Task: estimate the harmonic transition-state theory on rev-vdW-DF2 result for the reaction Ir(EtCp)(cod)* → Ir(cyclo[C(CHCH3)CHCHCHCH])(cod)* + H* on Ir(111) precovered with 5.0 O per nm² (1.61 nm² cell, cod: 1,5-cyclooctadiene) (remark: this method missed its lab check on clean surfaces' barriers; any barrier to entering the layer is left out; may be too fast, as any rise to the separated fragments isn't counted).
Answer: log10(s_r) at 300 °C, with s_r the reactive sticking coefficient without blocking by the layer -0.1